α-cristobalite SiO₂(101) with 4.9 Q³ silanols/nm², surface O atom (bonded to H and Si, and to Ga of the adsorbate; 0.1 Å below the adsorbate-free surface's top heavy atom) beside the adsorbed product of the step O-GaMe2* + H2O → O-GaMe(OH)* + CH4 (earlier: GaMe3 binds at O-H and loses Me as CH4), surface coverage 0.61 nm⁻²
functional: r2SCAN ΔSCF on r2SCAN+rVV10 geometries
remark: its lab check passed, but had no case like this; the product may have lower forms
core-level O 1s binding energy (from the vacuum level of the adsorbate-free surface, calibrated to one measured line): 539.55 eV
core-level O 1s binding-energy shift (relative to the substrate's own line): 1.58 eV
initial-state part of the O 1s shift (relative to the substrate's own line): 1.40 eV
final-state (screening) part of the O 1s shift (relative to the substrate's own line): 0.18 eV

clean m-HfO₂(1̄11), O atom (bonded to H and C, and to Hf of the surface) of intact adsorbed hexafluoroacetylacetone (enol), surface coverage 0.76 nm⁻²
functional: r2SCAN ΔSCF on r2SCAN+rVV10 geometries
remark: its lab check passed, but had no case like this; at best metastable, as a reacted form is lower
core-level O 1s binding energy (from the vacuum level of the adsorbate-free surface, calibrated to one measured line): 539.14 eV
core-level O 1s binding-energy shift (relative to the substrate's own line): 3.66 eV
initial-state part of the O 1s shift (relative to the substrate's own line): 2.28 eV
final-state (screening) part of the O 1s shift (relative to the substrate's own line): 1.38 eV